compound & symmetry & system & method & remark & result \\
\hline
Ge$_7$Sn$_5$ & P3 & Ga incorporated on the Sn sublattice (next to 1 Ge and 3 Sn), substitution level 1/15 & LDA & - & N(E) within ~0.4 eV of E$_F$ 0.134 states/eV per atom \\
Nb$_2$Ni & I4/mcm & Mo incorporated on the Nb sublattice, substitution level 1/16 & HSE06 & - & N(E) within ~0.4 eV of E$_F$ 0.769 states/eV per atom \\
AsIPb$_2$ & R3m & P incorporated on the As sublattice, substitution level 1/7 & MGGAC & - & N(E) within ~0.4 eV of E$_F$ 0.062 states/eV per atom \\
Cu$_{15}$Ni$_4$Rh & P4/mmm & - & rev-vdW-DF2 & - & N(E) within ~0.4 eV of E$_F$ 0.734 states/eV per atom \\
Y4Au6SiGe & Fmm2 & - & PBEsol & - & N(E) within ~0.4 eV of E$_F$ 0.478 states/eV per atom \\
BC$_3$Co$_2$Gd$_2$ & P1 & - & r²SCAN & doubtful & N(E) within ~0.4 eV of E$_F$ 0.366 states/eV per atom; near-E$_F$ spin polarization 32.80 %; maximum atom-resolved spin moment 7.045 μ_B; mixing enthalpy with respect to Cc GdCoC$_2$ and Cc GdCoB$_2$ -13.31 meV/atom \\
Si5C & P2/m & - & GFN1-xTB (tight binding) & - & N(E) within ~0.4 eV of E$_F$ 0.182 states/eV per atom \\
BaAuGe & P63/mmc & In substituting for Au, 1 in 8 & r²SCAN & - & N(E) within ~0.4 eV of E$_F$ 0.626 states/eV per atom \\
Au$_{15}$Pt & P$\bar{6}$m2 & - & HSE06 & - & N(E) within ~0.4 eV of E$_F$ 0.269 states/eV per atom \\
Pd5BiAs & P4/mmm & neutral As-on-Bi antisite, 28-atom cell & v2-sregTM & - & N(E) within ~0.4 eV of E$_F$ 0.534 states/eV per atom \\
Pt8Au & I4/mmm & neutral O interstitial, 27-atom cell & r²SCAN & - & N(E) within ~0.4 eV of E$_F$ 1.269 states/eV per atom \\
Pd$_2$Ta & Immm & Na incorporated on the Ta sublattice, substitution level 1/9 & r²SCAN & - & N(E) within ~0.4 eV of E$_F$ 0.548 states/eV per atom \\